DFT results

Formula & Symmetry & System & Theory & Remark & Result \\
\hline
4H-SiC & - & indium substituting for carbon (In$_{C}$), on the 2b site with 4 Si neighbours at a mean 1.88 Å & HSE06 hybrid DFT & a charge may not be stable; the host's gap may be too narrow; not checked against measurements & transition level above valence band (+4/+3) 0.20 eV; transition level below conduction band (+4/+3) 2.94 eV \\
RhAl & No. 221 & free-standing 1.16 nm diameter [100] nanowire, 24 atoms per repeat, as Al12Rh12, 300 K, current along the wire & PBEsol + non-self-consistent spin-orbit coupling on rescaled r2SCAN geometries & not checked against measurements & ballistic conductance (Fermi level shifted by -0.2 eV) 10.3 G₀; ballistic conductance (Fermi level shifted by -0.1 eV) 11.3 G₀; ballistic conductance (Fermi level shifted by +0.1 eV) 9.37 G₀; ballistic conductance (Fermi level shifted by +0.2 eV) 9.03 G₀ \\
wurtzite GaN with Ca on 25% of the cation sites and Ge on 25% of the cation sites & - & stress-free, one quasi-random Ga24Ca12Ge12N48 cell, single domain & r2SCAN+rVV10 & - & clamped-ion piezoelectric constant e33 -0.71 C/m²; internal-strain part of the piezoelectric constant e33 1.83 C/m²; clamped-ion elastic constant C33 359 GPa \\
theta-Al$_{2}$O$_{3}$ & No. 12 & aluminum vacancy adjacent to an oxygen vacancy (V$_{Al}$–V$_{O}$), charge +1, spin 1, on the Al site with 4 O at a mean 1.77 Å and the O site with 3 Al at a mean 1.83 Å, about C1 symmetry, nucleus: O with 2 Al at 1.89 to 1.90 Å, with the most spin & HSE06 hybrid DFT & - & isotropic ¹⁷O hyperfine coupling a -23.3 MHz; axial ¹⁷O hyperfine coupling b (A∥ = a + 2b) -66.8 MHz; quadrupole coupling eQVzz/h of ¹⁷O -15.6 MHz; field-gradient asymmetry η 0.23; net spin on the atom (in its Voronoi cell) 0.908 electrons; net s spin on the atom (in its PAW sphere) 0.013 electrons \\
methylated a-SiO$_{2}$ slab modeling SiOCH, bearing 2.8 Si-CH$_{3}$ groups and 1.4 OH groups per nm² & - & reaction MeSH → SMe* + H* (by S-H scission, opening one of the surface's Si-O bonds; MeSH = methanethiol), 1.45 nm² cell & HSE06-D3(BJ)//r2SCAN+rVV10 & r2SCAN+rVV10 missed its lab check on barriers; one patch of a glass that a learned potential made; the slab may have a lower form & activation barrier (from the adsorbed state) 1.45 eV; transition-state energy (relative to the separated reactants) 0.82 eV \\
amorphous InGaZnO$_{4}$ generated with a cooling rate of 270 K/ps & - & O atom (bonded to 1 In, 1 Ga and 2 Zn; 3.71 Å from the defect) at an O vacancy holding one H (charge -1; as H on metal; the missing O was bonded to 2 In and 1 Ga; nearest metals In at 1.8 Å, Ga at 2.1 Å, In at 2.4 Å, In at 3.5 Å and Ga at 3.5 Å) & r2SCAN meta-GGA & not checked against measurements; a learned potential made the glass; it may ionize in a larger cell; metals trap two of the electrons, and in HSE06 such forms are almost never as stable as charge +1; without the cell's charged background, about 0.2 eV higher per unit of positive charge; with the core hole its sign may differ & initial-state O 1s binding-energy shift (relative to its element's mean in the defect-free film) 0.22 eV; initial-state O 1s binding-energy shift (relative to the same atom without the defect) -0.41 eV \\
rutile TiO$_{2}$ & - & silver substituting for titanium (Ag$_{Ti}$), net spin 0 μB at charge +1 and 1 μB at charge 0 & DD-r2SCAN + one-dimensional multiphonon theory with HSE06 coupling & the same atoms are lower as another defect; depends on the cell's size; the host also self-traps holes; other routes probably dominate; such values missed their lab check badly, and real capture can be far faster & direct multiphonon capture cross-section at 300 K (hole capture at charge 0) 3.8e-18 cm² \\
non-crystalline In–Ga–Zn oxide with [In]:[Ga]:[Zn] = 4:1:1 & - & O atom (bonded to 2 In and 2 Zn at 2.01 to 2.22 Å), defect-free, quenched sample 2 & LAK on r2SCAN geometries & such values missed their lab check; a learned potential made the glass & quadrupole coupling C_Q of ¹⁷O -2.04 MHz \\
zinc-blende ZnS(110), with one H2S for each top Zn, a third of them split into SH and H & - & - & HSE06 ΔSCF on r2SCAN+rVV10 geometries & its lab check passed, but had no case like this; the surface is metastable, as it has a lower form; its calibration, in a metal, may not carry over & core-level Zn 2p3/2 binding energy (interior line, about 6 Å deep, from the vacuum level, calibrated to one measured line) 1026.63 eV \\
Zr(NMe2)4 adsorbed on Mo(110), with half a layer of O in threefold hollows (2×1) & - & coverage 0.89 per nm², intact & vdW-DF2 & partly dissociated, with a bond stretched by over 18% & shortest bond from adsorbate Zr to surface O 2.28 Å \\
polar orthorhombic (Pca21) HfO2 with Ce on 6.25% of the cation sites & - & (111) film at +2% biaxial strain, one quasi-random Hf30Ce2O64 cell & GGA-PBEsol & not checked against measurements & lattice constant a 5.293 Å; lattice constant b 5.091 Å; lattice constant c 5.105 Å \\
gas-phase electron-impact dissociative ionization TeF$_{3}$ + e⁻ → F⁺ + TeF$_{2}$ + 2e⁻ & - & - & B2GP-PLYP-D3(BJ)//ωB97X-D3(BJ) & not checked against measurements & thermochemical threshold energy at 0 K 20.60 eV \\